Calculated properties

PBEsol gives Fe5CoNi4 (P4/m, #83) a ΔHf of -0.03 eV/atom.
PET-MAD-S 1.6 (machine-learned potential) gives CsKCd2Sb2 (P-3m1) a compression modulus of 23 GPa.
r2SCAN predicts that a neutral Mn-on-Ag antisite in AgMnSe2 (P-3m1, #164) (simulation box of 36 atoms) has an average displacement of first-nearest-neighbor atoms away from the defect site of -0.048 angstrom and a greatest distance moved by any host atom of 0.081 angstrom.
HSEsol gives Sc3Ru2Ir (P-3m1, #164) a DOS near EF (about ±0.4 eV) of 0.424 states/eV per atom.
r²SCAN+rVV10+SOC gives Hf2SnSSe5 (Cm, #8) (remark: doubtful: it includes the strain energy of another functional's geometry) a ΔHf of -1.16 eV/atom.
PBEsol gives MgLaIrSi2 (I-4m2) a minimum optical phonon frequency ω_min at the Γ point (imaginary modes negative) of 113.8 1/cm.
PBEsol predicts that Ti substituting for Y in AlB2-type YB2 (P6/mmm) (1 in 8) has a R at 589 nm of 36.14 %, a refractive index at a wavelength of 589 nm of 2.857, an extinction coefficient k at 589 nm of 1.738, a refractive index at a wavelength of 193 nm of 2.254 and an extinction coefficient k at 193 nm of 1.743.
vdW-DF-cx gives LaScCuNi3 (P3m1) (remark: doubtful: it includes the strain energy of another functional's geometry) a mixing enthalpy with respect to P6/mmm LaScCu4 and P6/mmm LaScNi4 of 0.624 meV/atom.
r2SCAN gives a Ni substitutional on Rh (next to 8 Rh and 4 V) in VRh6Ga (P4/mmm, #123) (sublattice concentration 1/24) a ΔE_sub of 0.14 eV.
r2SCAN gives a Hf substitutional on Zr in Zr2AuB2 (Cmmm, #65) (sublattice concentration 1/12) a DOS near EF (about ±0.4 eV) of 0.445 states/eV per atom.
HSE06 predicts that the (001) surface of MnGaSn (I4/mmm, #139) (t_film = 18.3 Å) has a calculated band-gap energy of 0.00 eV.
HSEsol+SOC predicts that the (110) surface of Sr2HgGe (Fm-3m, #225) (t_film = 13.6 Å) has a calculated band-gap energy of 0.00 eV.